a Si dangling bond (backed by two Si and one O) near the interface of SiO2 on Si(001) (model 3), 0.7 Å into the Si from interface 2, total charge 0, reaction: Si• + H2O → Si-OH + H by HISS (remark: one path at one site in one model; the released atom ends up bonded, not free; an end point may not be fully relaxed; the path dips below its end; not checked against measurements) → reaction energy, ΔE -0.85 eV